## amorphous In-Zn oxide (In:Zn = 1:1), O atom (bonded to 4 In; 3.95 Å from the defect) at an O vacancy (charge +2; the missing O was bonded to 2 In and 2 Zn; nearest metals Zn at 2.1 Å, Zn at 2.2 Å, In at 2.3 Å, In at 2.8 Å and In at 3.3 Å)
r2SCAN results
remark: such values missed their lab check; a learned potential made the glass
electric quadrupole coupling constant C_Q of the O-17 nucleus: 2.45 MHz
electric field gradient asymmetry parameter: 0.70

## N_ad on IrAl(110) (mixed Al/Ir termination), 5.9 N/nm² adlayer (3 per cell), weakest-bound atom in its most stable position, in the presence of the other adatoms
rev-vdW-DF2 results
remark: the layer reconstructs the surface, and other reconstructions may be lower; metastable, as a structure with two adatoms bonded lies lower
N z-coordinate relative to the top atoms of the clean slab (positive towards vacuum): 1.09 Å
shortest d(N–Al): 1.94 Å
shortest d(N–Ir): 2.16 Å
distance from N to its nearest N neighbor in the adlayer: 3.14 Å
Bader effective charge of N: -1.50 e